a photodiode's simulation (drift-diffusion, with HSE06's gap and AMSET on r²SCAN's bands) predicts that Pd5P8S2 (P2_1/c) (wavelength: 630, thickness: 500, diameter: 5, bias: 0, gap: HSE06, bands: semilocal) has a quantum efficiency η at λ = 630 nm of 100 % and a J_sat of 3270.0 A/cm².